formula & symmetry & functional & vibrational free energy (50 K) [meV/atom] & vibrational free energy (100 K) [meV/atom] & vibrational free energy (200 K) [meV/atom] & vibrational free energy (298 K) [meV/atom] & vibrational free energy (600 K) [meV/atom] & vibrational free energy (1000 K) [meV/atom] \\
\hline
Cu$_2$HgSnTeS$_3$ & Cm & r2SCAN & 28 & 22 & -2 & -37 & -186 & -444 \\
3R-copper indium oxide & - & r2SCAN & 58 & 55 & 42 & 22 & -79 & -270 \\
Ba$_2$InTiS$_5$ & Cmc2$_1$ & r2SCAN+rVV10 & 33 & 29 & 9 & -20 & -154 & -390 \\
TlBe$_2$(BO$_3$)F$_2$ & R32 & r2SCAN & 95 & 92 & 80 & 63 & -21 & -182 \\
SrSiF & R$\bar{3}$m & r2SCAN & 40 & 37 & 23 & -1 & -116 & -328 \\
CaV$_2$O$_5$ & Pmmn & r2SCAN+U & 73 & 72 & 65 & 50 & -29 & -189 \\
InSiP$_3$ & Pnma & r2SCAN & 49 & 47 & 33 & 11 & -96 & -295 \\
half-Heusler ScNiSb & F$\bar{4}$3m & r2SCAN & 34 & 31 & 16 & -11 & -134 & -357 \\
cuprokalininite (copper thiochromite) & - & r2SCAN & 44 & 42 & 30 & 8 & -99 & -300 \\
BaLa$_2$Sc$_2$O$_7$ & P4$_2$/mnm & r2SCAN & 54 & 51 & 40 & 20 & -81 & -271 \\
YAuSnS$_3$ & Pnma & r2SCAN & 30 & 25 & 2 & -30 & -174 & -424 \\
NaSi$_3$BO$_8$ & P$\bar{1}$ & r2SCAN & 103 & 102 & 96 & 84 & 20 & -115 \\
Cr5B3 & I4/mcm & r2SCAN & 73 & 73 & 67 & 55 & -18 & -170 \\
LaCoSi$_3$ & I4mm & r2SCAN & 42 & 40 & 28 & 5 & -105 & -310 \\
Y6Al2SiS14 & P3 & r2SCAN & 42 & 40 & 26 & 2 & -112 & -321 \\
Sm$_3$NiAlS$_7$ & P6$_3$ & r2SCAN & 38 & 35 & 19 & -8 & -130 & -351 \\